Simulation summary

Formula & Symmetry & System & Functional & Remark & Substitution energy E$_{sub}$ [eV] \\
\hline
Ti$_4$MoC$_5$ & R$\bar{3}$m & silicon-for-carbon substitution (site 1 of 3), substituted fraction x = 1/20 & BEEF-vdW & doubtful: it includes the strain energy of another functional's geometry & 3.34 \\
A15 Nb3Sn & Pm-3n & Hf substituting for Nb, 1 in 24 & DFT-PBEsol & - & 0.05 \\
Ni6InSn & P4/mmm & Co substituting for Ni (next to 2 In, 8 Ni and 2 Sn), 1 in 24 & DFT (r2SCAN) & doubtful & 0.44 \\
LaZnIn & P31m & aluminum-for-zinc substitution (next to 3 In and 6 La), substituted fraction x = 1/9 & DFT (r2SCAN) & - & -0.04 \\
Pt3Sn2 & Cmcm & Cd substituting for Sn (7-fold site), 1 in 12 & hybrid DFT (HSE06) & - & 1.13 \\
Sr$_2$CoO$_2$Br$_2$ & I4/mmm & phosphorus-for-oxygen substitution, substituted fraction x = 1/10 & DFT (LDA) & doubtful: it includes the strain energy of another functional's geometry & 5.41 \\
Sr2MgAu3Al4 & C222 & Pb substituting for Al (site 1 of 3), 1 in 12 & r²SCAN+SOC & - & 0.91 \\
V$_3$AsN & Cmcm & carbon-for-nitrogen substitution, substituted fraction x = 1/6 & hybrid DFT (HSE06) & - & 0.83 \\
Rb$_2$KTlBr$_4$ & P2/m & tellurium-for-bromine substitution (next to 2 K, 3 Rb and 1 Tl), substituted fraction x = 1/16 & MACE-MPA-0 (machine-learned potential) & - & 2.70 \\
BaPdAlSi2 & I-4m2, No. 119 & La on the Ba site, 1 in 5 & MACE-MPA-0 (machine-learned potential) & - & -1.14 \\
chalcopyrite CuGaS$_2$ & - & tellurium-for-sulfur substitution, substituted fraction x = 1/16 & DFT (r2SCAN) & - & 1.28 \\
Sr$_2$Bi$_2$O$_5$ & P2$_1$/m & germanium-for-bismuth substitution (site 2 of 2), substituted fraction x = 1/8 & DFT (r2SCAN) & - & -0.51 \\
Sb$_4$Te$_3$ & C2/m & lead-for-antimony substitution (site 4 of 4), substituted fraction x = 1/24 & HSE06+D3(BJ) & - & -0.61 \\
In2Ga5PAs6 & Cm & Ge substituting for As (site 1 of 6), 1 in 18 & DFT-PBEsol & doubtful & 1.00 \\
Hg$_4$SSe$_3$ & Pmn2$_1$ & tellurium-for-selenium substitution (site 2 of 2), substituted fraction x = 1/12 & DFT (LDA) & doubtful: it includes the strain energy of another functional's geometry & 0.18 \\
PbSe2 & I4/mcm & W substituting for Pb, 1 in 8 & hybrid DFT (HSE06) & doubtful: it includes the strain energy of another functional's geometry & 3.79 \\
Hf$_2$ZrTiN$_4$ & P4/mmm & oxygen-for-nitrogen substitution (next to 4 Hf and 2 Zr), substituted fraction x = 1/16 & SOGGA & doubtful: it includes the strain energy of another functional's geometry & -0.99 \\
Pd$_3$NiGe$_4$ & Pm & arsenic-for-germanium substitution (next to 2 Ge, 2 Ni and 4 Pd), substituted fraction x = 1/16 & hybrid DFT (HSE06) & doubtful: it includes the strain energy of another functional's geometry & 0.30 \\
Ca$_2$MgPd$_4$Sb$_3$ & P$\bar{4}$m2 & cadmium-for-calcium substitution, substituted fraction x = 1/8 & DFT (r2SCAN) & - & 2.68 \\
Hf$_4$Co$_7$Ge$_6$ & Im$\bar{3}$m & cadmium-for-germanium substitution, substituted fraction x = 1/12 & PET-MAD-S 1.6 (machine-learned potential) & - & 2.09 \\
Ti$_2$MnIn & P4/mmm & thallium-for-indium substitution, substituted fraction x = 1/8 & MACE-MPA-0 (machine-learned potential) & doubtful: it relaxed to a cell whose proportions differ from the given one's by over 8% & 0.61 \\
Ca$_3$V$_2$O$_8$ & C2/m & titanium-for-vanadium substitution, substituted fraction x = 1/8 & DFT (r2SCAN) & - & 1.53 \\
Ti$_4$NbNi$_3$Ge$_4$ & Pm & copper-for-nickel substitution (3-fold site), substituted fraction x = 1/6 & DFT (r2SCAN) & - & 0.52 \\
Au$_4$Ga$_3$Sb$_3$ & P3m1 & zinc-for-gold substitution (site 3 of 4), substituted fraction x = 1/12 & optPBE-vdW & doubtful: it includes the strain energy of another functional's geometry & 0.53 \\
stannite Cu$_2$CdSnS$_4$ & - & manganese-for-copper substitution, substituted fraction x = 1/8 & DFT (r2SCAN) & - & -0.36 \\
Tl$_3$TiOF$_5$ & P1 & antimony-for-titanium substitution, substituted fraction x = 1/4 & DFT (LDA) & doubtful: it includes the strain energy of another functional's geometry & 7.57 \\
Ag3PS4 & Pmn21 & Bi substituting for P, 1 in 4 & BEEF-vdW & doubtful: it includes the strain energy of another functional's geometry & 1.52 \\
A15 Nb$_3$Bi & - & cadmium-for-bismuth substitution, substituted fraction x = 1/8 & PET-OMAD-S (machine-learned potential) & - & 0.62 \\
Co7NiSiGe3 & Pm & Ga substituting for Ge (site 3 of 3), 1 in 6 & TM & doubtful: it includes the strain energy of another functional's geometry & 0.25 \\
Zr$_3$InC & Cmcm & tin-for-indium substitution, substituted fraction x = 1/6 & PET-OMat-S (machine-learned potential) & - & -0.67 \\
PtRh$_2$S$_4$ & I4$_1$/amd & bismuth-for-sulfur substitution, substituted fraction x = 1/16 & BEEF-vdW & doubtful: it includes the strain energy of another functional's geometry & 1.10 \\
TaRuP & Pnma & iron-for-ruthenium substitution, substituted fraction x = 1/8 & OFR2 & doubtful: it includes the strain energy of another functional's geometry & 0.02 \\